Computed values

V2Al in Cmcm by LDA => V/N 13.1 Å³/atom
Pb2Ge7Si3 in P3m1, no. 156 by vdW-DF3-opt2 => V/N 25.1 Å³/atom